Simulation summary

| Formula | Space group | Case | Theory | Result |
|---|---|---|---|---|
| diamond-cubic Ge | Fd-3m | substitutional B neighboring substitutional N, trigonal C_3v center with net charge 0, cell parameters taken from experiment | hybrid DFT (HSE06) | average N–Ge bond length (3 bonds of the defect N, 64-site supercell, single k-point) 1.953 Å; average B–Ge bond length (3 bonds of the defect B, 64-site supercell, single k-point) 2.081 Å |
| InF3(01-12) | - | ligand transfer F* + SiCl(CH3)3 → Cl* + SiF(CH3)3, which hands Cl to a top In atom (originally bonded to 6 F), 1.17 nm² cell | r²SCAN+rVV10 | QTAIM charge of the reacting F atom in the transition state -0.82 e; QTAIM charge of the reacting Si atom in the transition state 2.94 e; QTAIM charge of the reacting Cl atom in the transition state -0.65 e |